* Ba2Zr6O13 (C2/m): DFT (r2SCAN) (remark: has imaginary modes; may be too low, without LO-TO splitting) maximum phonon frequency 754 cm-1